Within r2SCAN+rVV10, the band of the antisymmetric C-H stretch of CH3 bonded to Si (6 modes per cell) at the reacting site before the step O-SiMe3* + SiCl4 → O-SiCl3* + SiMe3Cl (earlier: SiMe3(NMe2) binds at O-H and loses NMe2 as HNMe2) on α-cristobalite SiO2(101) with 4.9 single silanols per nm² (1.6 nm² cell) is found to have a mean internuclear distance r of the bonds taking part in the stretch of 1.095 angstrom and a bond-parallel Cartesian force constant k∥ between the two bonded atoms of 30.0 eV/Å².